Computed values

Calculations on rhombohedral ordered Rb0.5Li0.5PbCl3 [R3] with r2SCAN+rVV10 yield an average net Bader charge per Rb atom of 0.86 e, an average net Bader charge per Li atom of 0.92 e, an average net Bader charge per Pb atom of 1.33 e and an average net Bader charge per Cl atom of -0.74 e.
Calculations on orthorhombic Ti6VGa [Amm2] with r2SCAN yield an average net Bader charge per Ti atom of 0.45 e, an average net Bader charge per V atom of -1.00 e and an average net Bader charge per Ga atom of -1.68 e.
With r2SCAN, we obtain for rhombohedral Hf4NbC5 [R-3m] an average net Bader charge per Hf atom of 2.06 e, an average net Bader charge per Nb atom of 1.88 e and an average net Bader charge per C atom of -2.02 e.
With r2SCAN+rVV10, we obtain for monoclinic Ba3Ge2Bi3 [C2/m] an average net Bader charge per Ba atom of 1.25 e, an average net Bader charge per Ge atom of -0.62 e and an average net Bader charge per Bi atom of -0.84 e.
Calculations on tetragonal Sr2Pt3AgGa4 [P-4m2] with r2SCAN yield an average net Bader charge per Sr atom of 1.44 e, an average net Bader charge per Pt atom of -1.35 e, an average net Bader charge per Ag atom of -0.38 e and an average net Bader charge per Ga atom of 0.39 e.
With r2SCAN, we obtain for cubic Zr4CoGa12 [Im-3m] an average net Bader charge per Zr atom of 1.38 e, an average net Bader charge per Co atom of -0.52 e and an average net Bader charge per Ga atom of -0.42 e.
Calculations on orthorhombic AgBi2SnS5 [Cmc21] with r2SCAN+rVV10 yield an average net Bader charge per Ag atom of 0.45 e, an average net Bader charge per Bi atom of 1.32 e, an average net Bader charge per Sn atom of 1.32 e and an average net Bader charge per S atom of -0.88 e.
Calculations on rhombohedral K3NaNp3Se8 [R-3m] with r2SCAN+rVV10 yield an average net Bader charge per K atom of 0.81 e, an average net Bader charge per Na atom of 0.85 e, an average net Bader charge per Np atom of 1.91 e and an average net Bader charge per Se atom of -1.13 e.
With r2SCAN+rVV10, we obtain for monoclinic Mg3TeSe2 [Cc] an average net Bader charge per Mg atom of 1.64 e, an average net Bader charge per Te atom of -1.59 e and an average net Bader charge per Se atom of -1.66 e.
With r2SCAN, we obtain for trigonal KBiHgF6 [P-31c] an average net Bader charge per K atom of 0.91 e, an average net Bader charge per Bi atom of 2.24 e, an average net Bader charge per Hg atom of 1.32 e and an average net Bader charge per F atom of -0.75 e.
Calculations on monoclinic Sr2CePtO6 [C2/m] with r2SCAN yield an average net Bader charge per Sr atom of 1.63 e, an average net Bader charge per Ce atom of 2.27 e, an average net Bader charge per Pt atom of 1.64 e and an average net Bader charge per O atom of -1.19 e.
With r2SCAN, we obtain for cubic RhAsSe [P213] an average net Bader charge per Rh atom of 0.08 e, an average net Bader charge per As atom of 0.21 e and an average net Bader charge per Se atom of -0.30 e.